| crystal | space group | system | functional | remark | result |
|---|---|---|---|---|---|
| gas-phase abstraction Ni(EtCp)2 + CH3 → Ni(cyclo[C(CHCH3)CHCHCHCH])(EtCp) + CH4 | - | - | ωB97X-D3(BJ) | - | Hirshfeld charge on the Ni in the first product 0.18 e; C-H distance (new bond in the second product) 1.10 Å; C-H Mayer bond order (new bond in the second product) 1.00; Hirshfeld charge on the C in the second product -0.17 e |
| ordered Hf0.5Zr0.5O2 | P-1 | point defect Cd_Zr, alloy with an ordered atomic arrangement | DFT-r2SCAN | - | Bader charge of the Cd atom (defect charge -2) 1.37 e |
| 4H-SiC | - | Ge_Si–H_i pair, k configuration on the Si sublattice, M(q = 0) = 1 μ_B, M(q = -1) = 0 μ_B | HISS + one-dimensional multiphonon theory with HSE06 coupling | one charge is never the lowest (negative U); the pair isn't bound at some charges; from an extrapolated curve; other routes probably dominate; such values missed their lab check badly, and real capture can be far faster | direct multiphonon capture cross-section at 300 K (hole capture at charge -1) 4.2e-18 cm² |
| aqueous-phase hydrolysis of the Ti-O linkage by H3O⁺ in the Ti(OH)F2-OTi(OH)3 cluster representing TiO2 | - | microsolvated by 3 additional H2O, c(etchant) = 1 mol/L, bond hydrolysis | PBE0-D3(BJ)/SMD//B3LYP-D4 | this method missed its lab check; includes the metal's uptake of water; the metal may hold too few waters; forms with a further bridge, which can be much lower, were left out | Gibbs energy of the reactant complex relative to the separated reactants (25 °C) -12.0 kJ/mol; Gibbs energy of the transition state relative to the separated reactants (Ti-O breaks, 25 °C) 31.9 kJ/mol; Gibbs energy of the product complex relative to the separated reactants (25 °C) 16.7 kJ/mol |
| amorphous InGaO_x (In/Ga = 1/5) | - | O atom (neighbours Ga at 1.88 Å (which has 5 O), Ga at 1.96 Å (5 O), In at 2.19 Å (6 O), In at 2.33 Å (6 O)), quenched sample no. 4, free of defects | DFT-r2SCAN | not checked against measurements; a learned potential made the glass | initial-state O 1s binding-energy shift (relative to its element's mean in the defect-free film) 0.20 eV |
| CHF3/Al(111), clean surface | - | intact molecule, surface coverage 0.91 nm^-2 | r²SCAN+rVV10 | - | deformation energy of the surface 0.00 eV; deformation energy of the adsorbate 0.00 eV; interaction energy of the deformed adsorbate and surface -0.17 eV; nonlocal dispersion term of the adsorption energy -0.11 eV; zero-point energy change on adsorption 0.00 eV; highest harmonic wavenumber of the adsorbate 3080 cm-1 |
| single Ti adatom on the Pd(100) surface | - | - | DFT-PBEsol | - | distance to the nearest Pd atom (at the easiest hop's saddle) 2.15 Å; height above the clean surface's outermost atom (at the easiest hop's saddle) 1.43 Å; Bader charge (at the easiest hop's saddle) 1.21 e; magnitude of its Hirshfeld spin moment (at the easiest hop's saddle) 0.00 μB |
| sphalerite-structure GaN:(Ca,Sn) with 16.7 at.% Ca and 16.7 at.% Sn relative to all cations | - | zero external stress, random alloy modelled by one Ga32Ca8Sn8N48 SQS | r²SCAN+rVV10 | - | mean Bader charge of Ga 1.62 e; mean Bader charge of Sn 1.97 e; mean Bader charge of Ca 1.45 e; mean Bader charge of N -1.65 e |
| monoclinic ZrO2 | - | La_Zr–Ta_Zr pair, charge +1, spin 1/2, about C1 symmetry, nucleus: Zr with 7 O at 2.01 to 2.38 Å, 2.22 Å from the atom with the most spin | r²SCAN on HSE06 geometries | hardly checked against measurements for such a metal; a lower, rearranged state exists; the isotropic part lacks core polarization; in a test radical the isotropic part was over 25% off the all-electron value | axial ⁹¹Zr hyperfine coupling b (A∥ = a + 2b) -2.19 MHz |
| rhodium (100) surface with adsorbed NH3 | - | lateral cell area: 1.16 nm² | rev-vdW-DF2 | - | work function (6.9 per nm²) 2.31 eV; mean Bader charge per adsorbate (6.9 per nm²) 0.01 e |
| amorphous In-Ga oxide (In:Ga = 1:2) | - | Ga atom (neighbours O at 1.83, 1.89, 1.94 and 1.99 Å; nearest metal Ga at 2.91 Å; 1.65 Å from the defect) at an O vacancy (charge +1; the missing O was bonded to 3 Ga; nearest metals Ga at 1.6 Å, Ga at 1.8 Å, Ga at 2.1 Å, In at 3.1 Å and Ga at 3.6 Å) | LAK on r²SCAN geometries | a learned potential made the glass; it may ionize in a larger cell; this form is never the stable one in HSE06 | net s spin on the atom (in its PAW sphere) 0.040 electrons; net p spin on the atom (in its PAW sphere) 0.046 electrons; net d spin on the atom (in its PAW sphere) 0.016 electrons |
| oxygen interstitial in low-density a-InGaZnO4 with a density of 5.53 g cm⁻³ | - | site hosting a peroxide anion at net defect charge 0, cation–O distances 1.94 Å (Ga) and 2.19 Å (In) for one atom, 2.02 Å (Ga) and 2.14 Å (In) for the other | DFT-r2SCAN | a learned potential made the glass; not checked against measurements, and a related check on crystals missed; a single hole may be bound too weakly; one site in one model | effective correlation energy U -0.32 eV |
| MoN(0001)/w-Zn0.67Mg0.33O(0001)/MoN(0001) junction in short circuit with Mo termination of both electrodes | - | film of 8 cation planes, ordered alloy, rarer cation arranged in zigzag chains, MoN in the NiAs structure strained in-plane to the film, one polarization domain | RPBE on r²SCAN+rVV10 geometries | the same calculation in r2SCAN+rVV10 missed its lab check; an interface reacted; carriers spilled into the film in r2SCAN+rVV10, so barriers and fields reflect a pinned band edge, not the interface; includes any change in the interface's bonding | change in the electron barrier on polarization switching (pointing away from the electrode minus toward it) 0.41 eV |
| reaction Ir(EtCp)(cod)* + O* → Ir(cod)* + cyclo[C(CH2CH3)(O)CHCHCHCH]* on Ir(100) | - | cod: 1,5-cyclooctadiene | rev-vdW-DF2 | this method puts whole depositions too far uphill | reaction energy (each species adsorbed separately) -3.28 eV |
| 2H-MoSe2 (P63/mmc) with a substitutional W_Mo density of 6.7×10²⁰ cm⁻³ (4.17% of the Mo sublattice) | - | layered bulk crystal, periodic neutral dopants, pristine r2SCAN+rVV10 cell, no SOC | LAK on r²SCAN+rVV10 geometries | not checked against measurements | band velocity relative to the undoped band's (corrected for the array's band folding, conduction band, at the level that one electron per dopant would reach) 1.01; spectral weight kept by the unfolded band (conduction band, at the level that one electron per dopant would reach) 99 %; share of the band on W (conduction band, at the level that one electron per dopant would reach) 2.0 %; share of the band on the replaced atom before doping (conduction band, at the level that one electron per dopant would reach) 3.1 % |
| the reaction SiHCl3* → SiCl3* + H* on Co/Si-terminated CoSi(100) precovered with 1.3 iPr-amd per nm² | - | 1.56 nm² cell, iPr-amd: N,N'-diisopropylacetamidinate | optB88-vdW//rev-vdW-DF2 | the same calculation in rev-vdW-DF2 missed its lab check on clean surfaces' barriers; it binds differently on the clean surface; the clean surface's cell may differ in width; the clean surface's value is doubtful | energy of the transition state less that on the clean surface, both relative to the gas 0.95 eV |
| additional C atom in a-W4N | - | in one cell, at the highest saddle of the easiest endless path, with nearby atoms W 2.01, W 2.07, W 2.24, W 2.24, W 2.54 Å away | DFT-r2SCAN | a learned potential made the glass | Bader charge of C -1.32 e; rough partial volume of C 4.2 Å³; largest displacement of a host atom (one of W) 0.48 Å |
| an O vacancy near the interface of amorphous La2O3 on amorphous HfO2 | - | 3.2 Å into the amorphous HfO2 from interface 2, at a site bonded to 3 Hf | TASK | one site in one model; a metastable level in HSE06; not converged with the cell's size; a lower structure may be missing; the same calculation in HSE06 missed its lab check | transition level above valence band of amorphous La2O3 (+2/+1) 3.02 eV |
| gaseous GeMe2(vinyl) | - | name: dimethyl(vinyl)germanium | binary-encounter-Bethe (BEB) theory on G0W0 levels//ωB97X-D3(BJ) | not checked against measurements | total electron-impact ionization cross section at 8 eV 0.122 Å²; total electron-impact ionization cross section at 10 eV 0.494 Å²; total electron-impact ionization cross section at 12 eV 1.35 Å²; total electron-impact ionization cross section at 15 eV 3.11 Å²; total electron-impact ionization cross section at 20 eV 6.84 Å²; total electron-impact ionization cross section at 30 eV 11.9 Å² |
| reaction Zr(N(CH3)2)* + H* → Zr* + HN(CH3)2* on Al-terminated D023-ZrAl3(110) | - | - | rev-vdW-DF2 | - | Zr-N distance in the transition state (breaking bond) 2.52 Å; N-H distance in the transition state (forming bond) 1.27 Å; magnitude of the transition state's imaginary frequency (rigid slab) 1124 cm-1; net Bader charge on the adsorbate in the transition state 0.11 e; zero-point correction to the forward barrier 0.01 eV |
| β-Ga2O3 | - | vanadium substitutional on Ga, Ga site surrounded by 6 O atoms averaging 2.00 Å away, m_tot(q = +1) = 1 μB, m_tot(q = 0) = 2 μB | DFT-HSE06 | such energies were too low in their lab check | vertical emission energy if radiative (electron capture at charge +1) 0.83 eV; vertical photoionization energy (electron release from charge 0) 2.84 eV |
| unmodified NiAl (110) surface | - | ordered monolayer of the carboxylic acid C9H18O2 (R-COOH → RCOO* + ½ H2, R = octyl), 4.33 molecules/nm², 1 per cell | rev-vdW-DF2 | - | number of gauche bonds in the tails 0 per cell; mean number of bonds to the surface 2 per molecule; mean bond length from the molecule's O to the surface's Al 1.90 Å |
| dissociation of adsorbed (CH3)3CNH2 into adsorbed (CH3)3CNH and H on F-precovered Mo(110) (10.7 F atoms per nm²) | - | lateral cell area: 1.12 nm² | rev-vdW-DF2 | this method missed its lab check on clean surfaces' barriers; the layer rearranges into a higher form than its reference, and a lower one may exist; the layer has a lower arrangement that the search missed | activation barrier from the adsorbed reactant 1.07 eV |
| 16-formula-unit wurtzite MgO supercell with 8 Be_Mg | - | lowest in energy of the arrangements tried, cell shape and volume relaxed | DFT-PBEsol | not checked against measurements; the rock-salt cell is probably only metastable; the rock-salt cell is far from its ideal form; the wurtzite cell's phonons weren't tested | energy relative to the rock-salt phase -132.2 meV per formula unit |